Simulation summary

r²SCAN with semicore states predicts that an O atom (bonded to 1 In and 3 Zn at 1.94 to 2.13 Å) in amorphous phase of InGaZnO$_4$ (270 K/ps quench) (defect-free, quenched sample 1) (remark: such values missed their lab check; a learned potential made the glass) has a ¹⁷O quadrupole coupling constant (C_Q) of -2.23 MHz.